Calculated properties

With r2SCAN+rVV10, we obtain for one Mg atom on free-standing monolayer 1H-MoTe2 with one Mo vacancy (where it lands) (remark: the spin state depends on the k-mesh) a local magnetic moment on the Mg atom from Hirshfeld partitioning of 0.02 μ_B and a N↑ − N↓ of 2 μ_B.